First-principles data

With DFT-LDA, we obtain for orthorhombic Bi4Te3S3 in Pmn21 (remark: doubtful: it includes the strain energy of another functional's geometry) a ΔE_mix vs. Pnma Bi2S3 and Pnma Bi2Te3 of 66.12 meV/atom.